## Sr2CaSnTe3Se [Pm, No. 6]
r2SCAN results
hole effective mass (harmonic mean over directions): 0.721 m_0
maximum zone-centre vibrational frequency of the computational cell: 181.5 1/cm
excess enthalpy over a mechanical mixture of P2/m Sr2CaSnTe4 and P2/m Sr2CaSnSe4: 12.05 meV atom⁻¹

## LiSr2AuO4 [P4/mmm, No. 123]
r2SCAN results
remark: doubtful: two programs disagree under PBEsol
hole effective mass (harmonic mean over directions): 1.340 m_0

## Mg2Zn3S4Se [Imm2, No. 44]
r2SCAN results
remark: doubtful
hole effective mass (harmonic mean over directions): 0.565 m_0

## Pb4Sn2S2TeSe3 [C2, No. 5]
HSE06 results
remark: doubtful
hole effective mass (harmonic mean over directions): 0.117 m_0

## Y3NbO7 [Cmcm]
PBEsol results
hole effective mass (harmonic mean over directions): 2.054 m_0
G_VRH: 87.47 GPa
Hill-averaged Young's modulus: 219.6 GPa
Poisson's ratio (Voigt–Reuss–Hill average): 0.255
isotropic aggregate VP: 6.917 km/s
experiment: Y3NbO7 (Fm-3m): Young's modulus = 236 GPa

## CaZnP [C2/m, No. 12]
PBEsol results
remark: doubtful: two programs disagree under PBEsol
hole effective mass (harmonic mean over directions): 1.084 m_0

## Cs2Pb2I5Br [Amm2]
BEEF-vdW results
hole effective mass (harmonic mean over directions): 0.278 m_0

## LiAcPb2Se4 [I4/mmm, No. 139]
TASK results
hole effective mass (harmonic mean over directions): 0.182 m_0

## NaCd2GaSe4 [I-4, No. 82]
PBEsol results
hole effective mass (harmonic mean over directions): 0.334 m_0
G_VRH: 11.92 GPa
Hill-averaged Young's modulus: 32.79 GPa
C11: 52.48 GPa
C12: 38.53 GPa

## Mg2AgGaSe4 [I-42m]
LDA results
hole effective mass (harmonic mean over directions): 0.340 m_0

## Cs2NaLuI6 [Fm-3m]
WC results
remark: doubtful
hole effective mass (harmonic mean over directions): 1.051 m_0

## ScTiNO2 [I2_12_12_1, No. 24]
PBEsol results
hole effective mass (harmonic mean over directions): 0.850 m_0

## Na2LaO6I [R-3, No. 148]
r2SCAN results
hole effective mass (harmonic mean over directions): 2.082 m_0

## NaBiHf2O6 [Imm2]
AM05 results
hole effective mass (harmonic mean over directions): 1.624 m_0

## Ba2Sr2AsSbBr2 [P2/m, No. 10]
PBEsol results
remark: doubtful
hole effective mass (harmonic mean over directions): 0.511 m_0

## ordered Mg0.8Cd0.2S [R3m, No. 160]
LDA results
hole effective mass (harmonic mean over directions): 0.547 m_0

## RbBiOTe [R3m, No. 160]
PBEsol results
remark: doubtful
hole effective mass (harmonic mean over directions): 0.228 m_0

## KCuS [P-6m2, No. 187]
SG4 results
hole effective mass (harmonic mean over directions): 0.403 m_0
G_VRH: 28.80 GPa
Hill-averaged Young's modulus: 71.84 GPa
C11: 124.0 GPa
C12: 47.26 GPa

## CuHg2GaTe3S [Cm]
HSE06 results
hole effective mass (harmonic mean over directions): 0.143 m_0
excess enthalpy over a mechanical mixture of I-42m CuHg2GaTe4 and I-42m CuHg2GaS4: 20.88 meV atom⁻¹

## RbLiCaSe2 [I-4m2, No. 119]
r2SCAN results
hole effective mass (harmonic mean over directions): 1.628 m_0

## LiYSe2 [P3m1, No. 156]
WC results
hole effective mass (harmonic mean over directions): 0.446 m_0

## Cs3TlCl4 [I4/mmm]
PBEsol results
hole effective mass (harmonic mean over directions): 0.809 m_0
G_VRH: 6.85 GPa
Hill-averaged Young's modulus: 18.02 GPa
C11: 36.87 GPa
C12: 5.69 GPa
C13: 6.24 GPa

## ordered In0.25Al0.75Se [P6_3mc, No. 186]
r2SCAN+D3(BJ) results
hole effective mass (harmonic mean over directions): 0.474 m_0

## KHI2 [I4/mcm, No. 140]
r2SCAN+D3(BJ) results
hole effective mass (harmonic mean over directions): 0.766 m_0